Simulation summary

clean Ir(111) single-crystal surface, ordered monolayer of the carboxylic acid C12H25NO2 (R-COOH → RCOO* + ½ H2, R = 11-aminoundecyl), grafting density 3.93 molecules/nm², 1 per simulation cell
functional: r2SCAN+rVV10 on rev-vdW-DF2 geometries
remark: not checked against measurements; a thicker slab probably binds a little more strongly
reaction energy per molecule (from the uncoated surface and the gas, negative if favourable): -1.86 eV

clean Pt(111) single-crystal surface, ordered monolayer of the alkyne C12H5F17 (R-C≡CH → RCC* + ½ H2, R = 1H,1H,2H,2H-perfluorodecyl), grafting density 2.5 molecules/nm², 1 per simulation cell
functional: r2SCAN+rVV10 on rev-vdW-DF2 geometries
remark: not checked against measurements
reaction energy per molecule (from the uncoated surface and the gas, negative if favourable): -2.59 eV
work function of the uncoated surface: 5.84 eV

anatase-type TiO₂ with a clean exposed (101) plane, ordered monolayer of the carboxylic acid C13H23F3O2 (R-COOH → RCOO* + H*, R = 12,12,12-trifluorododecyl, H* on a surface anion), grafting density 3.45 molecules/nm², 2 per simulation cell
functional: optB88-vdW on rev-vdW-DF2 geometries
remark: not checked against measurements
reaction energy per molecule (from the uncoated surface and the gas, negative if favourable): -2.78 eV

bare wurtzite ZnO(10-10), ordered monolayer of the phosphonic acid C11H25O3P (R-PO(OH)2 → RPO3H* + H*, R = undecyl, H* on a surface anion), 2.98 molecules per nm², 1 per cell
functional: optB88-vdW on rev-vdW-DF2 geometries
remark: not checked against measurements
reaction energy per molecule (from the uncoated surface and the gas, negative if favourable): -4.45 eV

bare tetragonal SrTiO3(001), SrO-ended, ordered monolayer of the sulfonic acid C12H26O3S (R-SO3H → RSO3* + H*, R = dodecyl, H* on a surface anion), grafting density 4.95 molecules/nm², 3 per simulation cell
functional: r2SCAN+rVV10 on rev-vdW-DF2 geometries
remark: not checked against measurements
reaction energy per molecule (from the uncoated surface and the gas, negative if favourable): -3.67 eV

adsorbate-free hexagonal-phase La₂O₃(0001), ordered monolayer of the carboxylic acid C13H26O2 (R-COOH → RCOO* + H*, R = dodecyl, H* on a surface anion), grafting density 4.99 molecules/nm², 2 per simulation cell
functional: r2SCAN+rVV10 on rev-vdW-DF2 geometries
remark: not checked against measurements; includes a rearrangement of the surface
reaction energy per molecule (from the uncoated surface and the gas, negative if favourable): -2.77 eV

pristine (001) facet of monoclinic-phase HfO₂, ordered monolayer of the phosphonic acid C11H23O3P (R-PO(OH)2 → RPO3H* + H*, R = undec-10-enyl, H* on a surface anion), grafting density 3.79 molecules/nm², 1 per simulation cell
functional: optB88-vdW on rev-vdW-DF2 geometries
remark: not checked against measurements; the surface may rebuild to a lower form; includes a rearrangement of the surface
reaction energy per molecule (from the uncoated surface and the gas, negative if favourable): -4.71 eV

bare GaN(10-10), ordered monolayer of the phosphonic acid C2H7O3P (R-PO(OH)2 → RPO3H* + H*, R = ethyl, H* on a surface anion), 3.04 molecules per nm², 1 per cell
functional: BEEF-vdW on rev-vdW-DF2 geometries
remark: not checked against measurements; protons moved, so the layer isn't quite the equation's product
reaction energy per molecule (from the uncoated surface and the gas, negative if favourable): -4.96 eV

clean Nb(110) single-crystal surface, ordered monolayer of the thiol C12H26S (R-SH → RS* + ½ H2, R = dodecyl), grafting density 5.21 molecules/nm², 2 per simulation cell
functional: r2SCAN+rVV10 on rev-vdW-DF2 geometries
remark: not checked against measurements
reaction energy per molecule (from the uncoated surface and the gas, negative if favourable): -3.71 eV
work function of the uncoated surface: 4.68 eV

H/Ge(111) (1 ML, on-top sites), ordered monolayer of the alkene C8H8 (Ge-H* + R-CH=CH2 → Ge-CH2CH2R*, R = phenyl), grafting density 4.81 molecules/nm², 2 per simulation cell
functional: optB88-vdW on rev-vdW-DF2 geometries
remark: not checked against measurements
reaction energy per molecule (from the uncoated surface and the gas, negative if favourable): -1.58 eV

clean Cu(100) single-crystal surface, ordered monolayer of the alcohol C10H5F17O (R-OH → RO* + ½ H2, R = 1H,1H,2H,2H-perfluorodecyl), grafting density 2.25 molecules/nm², 1 per simulation cell
functional: BEEF-vdW on rev-vdW-DF2 geometries
remark: not checked against measurements
reaction energy per molecule (from the uncoated surface and the gas, negative if favourable): -0.91 eV
work function of the uncoated surface: 4.73 eV

clean (11̄02) facet of α-phase Al₂O₃, ordered monolayer of the carboxylic acid C13H26O2 (R-COOH → RCOO* + H*, R = dodecyl, H* on a surface anion), grafting density 4.11 molecules/nm², 1 per simulation cell
functional: BEEF-vdW on rev-vdW-DF2 geometries
remark: not checked against measurements
reaction energy per molecule (from the uncoated surface and the gas, negative if favourable): -3.35 eV

bare rutile SnO₂(110), ordered monolayer of the alcohol C18H38O (R-OH → RO* + H*, R = octadecyl, H* on a surface anion), grafting density 3.11 molecules/nm², 2 per simulation cell
functional: optB88-vdW on rev-vdW-DF2 geometries
remark: not checked against measurements; sensitive to the slab's thickness
reaction energy per molecule (from the uncoated surface and the gas, negative if favourable): -3.84 eV

clean MgO(100), ordered monolayer of the sulfonic acid C18H38O3S (R-SO3H → RSO3* + H*, R = octadecyl, H* on a surface anion), grafting density 3.79 molecules/nm², 1 per simulation cell
functional: r2SCAN+rVV10 on rev-vdW-DF2 geometries
remark: not checked against measurements
reaction energy per molecule (from the uncoated surface and the gas, negative if favourable): -3.45 eV

clean Ag(111) single-crystal surface, ordered monolayer of the alkyne C20H38 (R-C≡CH → RCC* + ½ H2, R = octadecyl), grafting density 5.56 molecules/nm², 2 per simulation cell
functional: BEEF-vdW on rev-vdW-DF2 geometries
remark: not checked against measurements
reaction energy per molecule (from the uncoated surface and the gas, negative if favourable): -0.79 eV
work function of the uncoated surface: 4.65 eV

clean RuAl(110), ordered monolayer of the alcohol C10H5F17O (R-OH → RO* + ½ H2, R = 1H,1H,2H,2H-perfluorodecyl), grafting density 2.66 molecules/nm², 1 per simulation cell
functional: r2SCAN+rVV10 on rev-vdW-DF2 geometries
remark: not checked against measurements; r2SCAN+rVV10's magnetism here may be an artefact
reaction energy per molecule (from the uncoated surface and the gas, negative if favourable): -1.84 eV
work function of the uncoated surface: 4.81 eV

clean Ni(111) single-crystal surface, ordered monolayer of the carboxylic acid C12H24O2 (R-COOH → RCOO* + ½ H2, R = undecyl), grafting density 3.85 molecules/nm², 1 per simulation cell
functional: BEEF-vdW on rev-vdW-DF2 geometries
remark: not checked against measurements
reaction energy per molecule (from the uncoated surface and the gas, negative if favourable): -1.36 eV
work function of the uncoated surface: 5.28 eV